Computed values

According to r2SCAN, an O atom (bonded to 1 Ga and 3 Zn; 2.84 Å from the defect) at an O vacancy (charge 0; the missing O was bonded to 2 Ga and 2 Zn; nearest metals Zn at 1.5 Å, Ga at 1.5 Å, Zn at 2.3 Å, Ga at 2.3 Å and Ga at 3.5 Å) in amorphous In-Ga-Zn-O (In:Ga:Zn = 1:3:2) (remark: not checked against measurements; a learned potential made the glass; with the core hole its sign may differ) has an O 1s BE shift (initial state only) vs. mean O BE of the defect-free film of -0.39 eV and an O 1s binding energy shift in the initial-state approximation, relative to the same atom without the defect of 0.05 eV.